HSE06 on r²SCAN geometries run on hexagonal silicon carbide (P63mc), Cu_Si at the C core of the vacancy-type Frank partial, 4H polytype, b = 1/4[0001], ξ along ⟨11-20⟩, faulted (0001) plane, lowest-energy core among those searched, 12.3 Å line length per defect (remark: not checked against measurements) finished: -1/-2 charge-state transition energy in the bulk crystal, away from the dislocation, referenced to the bulk valence band edge = 1.87 eV, -2/-3 charge-state transition energy in the bulk crystal, away from the dislocation, referenced to the bulk valence band edge = 2.77 eV
HSE06 on r²SCAN geometries run on cubic silicon (Fd-3m), Si-site Cd impurity at the 90-degree Shockley partial dislocation, Burgers vector 1/6⟨112⟩, line along ⟨110⟩, glide plane (111), core structure: glide set, with the single-period reconstruction, one defect per 15.4 Å of line (remark: not checked against measurements) finished: -1/-2 charge-state transition energy in the bulk crystal, away from the dislocation, referenced to the bulk valence band edge = 0.83 eV